Calculated properties

formula  symmetry  case  theory  remark  ΔHf [eV/atom]  expt.
trimagnesium diphosphide (Mg3P2)  Pn-3m  -  SevenNet-0 (machine-learned potential)  -  -0.52  Mg3P2 (cubic, Ia-3): formation enthalpy = -466 kJ/mol
Ga3BNP3  Amm2  -  r2SCAN+D3(BJ)  -  -0.38  -
PbSnSe2  P4/nmm  -  PET-OMat-S (machine-learned potential)  -  -0.50  -
La2Ni5Cu5  Amm2  -  r²SCAN  doubtful: it includes the strain energy of another functional's geometry  -0.22  -
B2 AuZn  Pm-3m  -  MACE-MPA-0 (machine-learned potential)  -  -0.21  formation enthalpy = -46.1 kJ/mol, or -0.239 eV/atom (298 K)
CoNiSi2  Pmc21  -  LDA  doubtful: it includes the strain energy of another functional's geometry  -0.54  -
orthorhombic indium orthovanadate  -  -  PBE  -  -2.07  -
PtCuAl2 intermetallic  P2_1  -  MACE-MPA-0 (machine-learned potential)  -  -0.66  -
Mo2ReS6  Cm  -  rev-vdW-DF2  -  -0.89  -
zinc rhodate (ZnRh2O4)  Fd-3m  -  MACE-MPA-0 (machine-learned potential)  -  -1.05  -
KLiNb2O6 (potassium lithium niobium oxide)  C2  -  r²SCAN  doubtful: it includes the strain energy of another functional's geometry  -2.76  -
tetragonal strontium titanium oxide  I4/mcm  -  PBEsol  -  -3.29  SrTiO3 (Pm-3m): formation enthalpy = -398.9 kcal/mol
Sb2SeTe2  R3m  sheet, 1 layer  PBE+D4  -  -0.08  -
SnHf3O8 (tin hafnium oxide)  Immm  -  PBEsol  -  -3.15  -
YTaW4 intermetallic  F-43m  -  PW91  doubtful: it includes the strain energy of another functional's geometry  0.09  -
Ga2CO  P3m1  -  PW91  doubtful: it includes the strain energy of another functional's geometry  -0.46  -